At the r2SCAN meta-GGA level, a Ga atom (bonded to 4 O; 3.45 Å from the defect) at interstitial H (charge -1; as a hydroxyl; nearest metals Ga at 2.4 Å, Ga at 2.5 Å, In at 2.6 Å, Ga at 2.7 Å and In at 2.9 Å) in amorphous indium gallium zinc oxide with an atomic ratio of In:Ga:Zn = 2:3:1 (remark: such values missed their lab check; a learned potential made the glass; it may ionize in a larger cell; metals trap two of the electrons, and in HSE06 such forms are almost never as stable as charge +1) shows a nuclear quadrupole coupling constant C_Q of ⁷¹Ga of -10.2 MHz and a η$_{Q}$ of 0.45. According to HSE06 hybrid DFT, an interstitial nitrogen atom neighboring tin at the hafnium position in monoclinic hafnium oxide (charge 0, spin 1/2, about C1 symmetry, nucleus: Hf with 6 O at 2.03 to 2.23 Å and 1 N at 2.41 Å, 2.41 Å from the atom with the most spin) (remark: the isotropic part lacks core polarization) has a ¹⁷⁷Hf HFC principal value A$_{ii}$ (lowest in magnitude) of 34.8 MHz, a hafnium-177 hyperfine interaction tensor eigenvalue with the middle absolute value of 35.0 MHz and a principal component of A(¹⁷⁷Hf) with the largest absolute value of 51.3 MHz. According to RPBE on r2SCAN geometries, lanthanum diffusing by the vacancy mechanism in W (tungsten) (Pm-3n) (on the W sublattice, in a pair with one W vacancy) (remark: not checked against measurements) has a migration barrier E$_{m}$ (∥ [010]) of 5.18 eV, an upper-bound activation energy for migration in three dimensions of 5.73 eV, a peak energy of the highest impurity–vacancy exchange step, measured from the most strongly bound impurity–vacancy pair of 5.18 eV and a solute–vacancy binding energy (positive = attractive) of 3.72 eV. According to r2SCAN+rVV10 on rev-vdW-DF2 geometries, an ordered monolayer of the alcohol C8H18O (R-OH → RO* + H*, R = octyl, H* on a surface anion) on bare SnO$_{2}$(110) in the rutile structure (surface density 3.11 molecules per nm², 2 in each cell) (remark: not checked against measurements; sensitive to the slab's thickness) has a reaction energy per molecule relative to the uncoated surface and gas-phase molecules (negative = favorable) of -2.49 eV. At the HSE06 hybrid DFT level, scandium at the aluminum position neighboring carbon at the nitrogen position in wurtzite aluminum nitride (charge 0, spin 1/2, about C3v symmetry, nucleus: Al with 4 N at 1.88 to 1.89 Å, 4.24 Å from the atom with the most spin, mean of 6 alike) shows a ²⁷Al quadrupolar coupling constant of 1.40 MHz, a quadrupolar asymmetry parameter η$_{Q}$ of 0.34, an atomic spin population (Voronoi partitioning) of 0.002 electrons, a PAW-sphere p spin population of the atom of 0.001 electrons and a d-projected spin magnetization within the atom's PAW sphere of 0.001 electrons. At the HSE06 hybrid DFT level, an ordinary Al–O bond near the interface between the Al$_{2}$SiO$_{5}$ film and the GaN(0001) surface (1.1 Å into the amorphous Al2SiO5 from interface 2, the N face, (000-1), of GaN against Al2SiO5, total charge 0, reaction: Al-O + H2 → Al-H + H-O) (remark: one path at one site in one model; the bonds that change differ from those named; not checked against measurements) shows a barrier for the forward reaction of 1.25 eV. According to PW6B95-D3(BJ)//ωB97X-D3(BJ), the pre-reactive complex in the gas-phase insertion reaction of BCl$_{3}$ with GeH$_{2}$ to give BCl$_{2}$GeH$_{2}$Cl (singlet state) (remark: not checked against measurements) has an enthalpy relative to the separated reactants at 298 K of -80.9 kJ/mol. According to HSE06 hybrid DFT, manganese at the gallium position neighboring cadmium at the gallium position in wurtzite gallium nitride (P6$_{3}$mc) (charge +1, spin 1, about Cs symmetry, nucleus: N with 1 Mn at 1.74 Å, 2 Ga at 2.01 Å and 1 Cd at 2.28 Å, 1.74 Å from the atom with the most spin) has a ¹⁴N Fermi contact hyperfine constant of -3.92 MHz, a ¹⁴N anisotropic hyperfine constant b (A∥ = a + 2b) of -2.21 MHz, a ¹⁴N nuclear quadrupole coupling constant of 1.16 MHz, a quadrupolar asymmetry parameter η$_{Q}$ of 0.10, an atomic spin population (Voronoi partitioning) of -0.060 electrons and a spin-up minus spin-down s occupation in the atom's PAW sphere of -0.004 electrons. At the rev-vdW-DF2 level, bond scission in Si$_{3}$H$_{8}$* to give SiH$_{3}$SiH$_{2}$* and SiH$_{3}$* on Si-terminated NiSi$_{2}$(111) with a pre-existing Ni adlayer of 15.6 atoms per nm² (1.15 nm² surface supercell) (remark: the barrier may be far too high, as the path may not begin at the reactant's lowest pose; the saddle is mainly another motion than the bond's breaking) shows a Si–Si separation in the transition state of the bond undergoing scission of 2.38 Å, a magnitude of the imaginary frequency at the transition state in the rigid-slab approximation of 87 1/cm, a net atomic Bader charges summed over the adsorbate in the transition state of 0.00 e and a zero-point energy contribution to the forward activation barrier of -0.06 eV. At the r2SCAN meta-GGA level, an O atom (bonded to 3 In and 1 Zn; 3.37 Å from the defect) at an O vacancy holding one H (charge +1; as H on metal; the missing O was bonded to 2 In and 2 Zn; nearest metals Zn at 1.9 Å, In at 2.1 Å, Zn at 2.6 Å, In at 3.0 Å and In at 3.6 Å) in amorphous In-Zn oxide (In:Zn = 1:1) (remark: such values missed their lab check; a learned potential made the glass) shows a ¹⁷O C_Q of -2.21 MHz and a η$_{Q}$ of 0.70. At the transition-state theory on PBEsol level, a single Ti adatom on Pd(111) (remark: the same calculation in r2SCAN+rVV10 missed its lab check on barriers) shows an adatom hop rate per path along the easy diffusion direction at 25 °C of 3.8e+09 s⁻¹, an adatom hop rate per path along the easy diffusion direction at 100 °C of 1.5e+10 s⁻¹, an adatom hop rate per path along the easy diffusion direction at 250 °C of 7.5e+10 s⁻¹ and an adatom hop rate per path along the easy diffusion direction at 400 °C of 1.8e+11 s⁻¹. According to HSE06 hybrid DFT, the arsenic vacancy neighboring boron at the gallium position in zinc-blende gallium arsenide (F-43m) (spin magnetic moments of 0 and 1 μB in charge states +1 and 0, respectively, metastable in charge state 0) has a (+1/0) CTL above the VBM of 1.01 eV and a donor ionization energy (+1/0) of 0.34 eV. According to r2SCAN+rVV10, a surface Cu atom (bonded to H and 8 Cu, and to Si of the adsorbate; 0.1 Å above the adsorbate-free surface's top heavy atom; one of 3 alike) beside reacted trisilylamine (split into H8NSi3 (on Cu) and H (on Cu)) on bare Cu(100) slab (coverage = 0.99/nm2) (remark: other products may be lower) has a copper–hydrogen bond length of 1.70 Å, a min. Cu-Cu bond distance of 2.47 Å, a max. Cu-Cu bond distance of 2.61 Å and a Cu–Si bond length to the adsorbate of 2.44 Å. At the HSE06-D3(BJ)//r2SCAN+rVV10 level, the ligand transfer F* + Sn(acac)2 → acac* + SnF(acac), which hands acac to a top Sc atom (originally bonded to 5 F) on five-coordinate site of ScF$_{3}$(100) (surface unit cell of 1.62 nm²) (remark: r2SCAN+rVV10 missed its lab check on barriers; a higher saddle may lie on the way; a lower path may exist; the saddle covers only a later part of the step) shows an energy barrier from the start of the reaction path of 0.32 eV and an energy of the transition state relative to the isolated reactants of -1.50 eV. According to r2SCAN+rVV10, an isolated Al adatom at an Cu-alloyed A-type step edge on Al(111) (Cu in alternate edge sites) (remark: this method missed its lab check on barriers; the added element's arrangement is assumed) has a terrace migration energy for hopping, upper terrace of 0.058 eV, an activation energy for adatom hopping along the foot of the step of 0.533 eV, a downhill hopping barrier across the step, from the upper edge of 0.002 eV, a ΔE$_{ES}$ for the hopping mechanism, E$_{TS}$(descent) − E$_{TS}$(terrace) of 0.004 eV, a step-descent barrier by exchange, from the upper step edge of 0.002 eV and an ESB for descent by exchange (descent transition state relative to terrace transition state) of 0.004 eV. According to r2SCAN meta-GGA, a CuInP$_{2}$S$_{6}$-type CuBiP$_{2}$Se$_{6}$ monolayer (without the polar distortion, lattice held at that of the polar form) (remark: not checked against measurements) has a relative energy (polar phase taken as zero) of 153.48 meV per 10-atom cell. At the r2SCAN meta-GGA level, F on O's site in amorphous Ga2O3 (at an O site originally bonded to Ga at 1.83 Å, Ga at 1.91 Å, Ga at 1.92 Å) (remark: a learned potential made the glass; not checked against measurements; one site in one model) shows a Fermi level, counted upwards from the conduction band minimum, at which the ion takes two electrons and parts into a neutral O vacancy and a distant ion (charge +1) of 0.02 eV. According to CCSD(T)//ωB97X-D3(BJ), the gas-phase protonolysis MoO$_{2}$F$_{2}$ + HN(CH$_{3}$)$_{2}$ → MoO$_{2}$(N(CH$_{3}$)$_{2}$)F + HF (remark: the same calculation in ωB97M-V missed its lab check on transition metals' reaction enthalpies) has a ΔH$_{rxn}$ at 298 K of 3.1 kJ/mol. At the DD-PBE0 on HSE06 geometries level, the hafnium vacancy neighboring a silicon antisite on the hafnium site in hafnon (hafnium silicate) (q = 0, S = 1, approximate C1 symmetry) shows a sum of Hf atomic spin populations of -0.02 electrons, a sum of O atomic spin populations of 2.03 electrons and a sum of Si atomic spin populations of -0.01 electrons. At the HSE06-D3(BJ)//r2SCAN+rVV10 with a ωB97M-V cluster correction level, the reaction O-Ta(NMe2)4* → O-Ta(NMe2)2(NMeCH2)* + HNMe2 (hydrogen transfer between ligands; following O-H* + Ta(NMe2)5 → O-Ta(NMe2)4* + HNMe2; the grafted Ta is bonded to one O of the surface) on (101) face of α-cristobalite (SiO$_{2}$) bearing 4.9 single silanols (≡Si–OH) per square nanometre (1.63 nm² surface cell) (remark: not checked against measurements; a lower path may exist) shows a reaction barrier of 1.64 eV and a reverse barrier from the adsorbed products of 0.96 eV. According to GGA-PBEsol, Mo on Zr's site at the prismatic ⟨a⟩ edge dislocation in Zr (P63/mmc) (Burgers vector 1/3⟨11-20⟩, line along [0001], glide plane (1-100), one defect per 10.2 Å of line) (remark: the same calculation in r2SCAN missed its lab check in other metals) has a segregation energy to the dislocation, sign chosen so that positive means attraction of 1.01 eV. At the rev-vdW-DF2 level, MoCp2Cl2 adsorbed on Mo(110) precovered with 6.8 Cl per nm² (1.75 nm² surface supercell) (remark: this method missed its lab check on clean surfaces; an adsorbed state may be short-lived; it may split as it lands; it binds differently on the clean surface) shows an adsorption energy penalty vs. the clean surface (positive = weaker binding) of 1.81 eV. According to r2SCAN+rVV10//rev-vdW-DF2, TaBr$_{5}$ on CH$_{3}$-covered, Si-terminated TaSi$_{2}$(10-12) (CH$_{3}$ coverage 6.5 nm⁻²) (1.53 nm² surface supercell) (remark: a rough estimate, and no saddle; the path's top lies elsewhere) has an E$_{pen}$ through the adlayer (relative to the gas phase) of 0.96 eV. At the ωB97X-D3(BJ) level, the product complex of the gas-phase ligand exchange Cu(P(CH3)3)(acac) + Al(CH3)3 → Cu(P(CH3)3)(CH3) + Al(acac)(CH3)2 (singlet; acac: acetylacetonate) shows an entropy relative to the separated reactants at 298 K and 1 bar of -194.7 J/(mol K) and a Hirshfeld partial charge summed over the first reactant's atoms of 0.38 e.